Computed values

[r²SCAN + transition-state theory with r²SCAN vibrations] Al2Ca (Fd-3m, cubic), Al–vacancy pair on the Ca sublattice (remark: this method missed its lab check on diffusion in compounds): log10 of the defect's own diffusion coefficient in cm²/s at 300 °C = -12.6
[RPBE + transition-state theory with r²SCAN vibrations] CuAl (C2/m), Al vacancy, cell with β = 125° (remark: the same calculation in r2SCAN missed its lab check on diffusion in compounds; its lowest form is Cu vacancy plus Cu on Al's site): log10 of the defect's own diffusion coefficient in cm²/s at 300 °C (along a) = -9.6